Computed values

[LDA] Ba4Sr4SiGe3 in P-43m (remark: doubtful: it includes the strain energy of another functional's geometry): energy of mixing from BaSrSi and BaSrGe in the F-43m structure = 0.100 meV/atom